crystal & space group & case & functional & hole effective mass (harmonic mean over directions) [m_e] \\
\hline
orthorhombic Al4PAs3 & No. 25 & (001) in-plane biaxial strain of +2.25%, no out-of-plane cell relaxation & DFT (PBE) & 0.245 \\